formula; system; theory; remark; quadrupole coupling C_Q of ⁷¹Ga [MHz]
amorphous InGaZnO4 (cooled at 270 K/ps); Ga atom (bonded to 5 O at 1.81 to 2.12 Å), defect-free, quenched sample 4; r2SCAN with semicore states; "such values missed their lab check; a learned potential made the glass; the sign means little, as η is near 1"; -22.7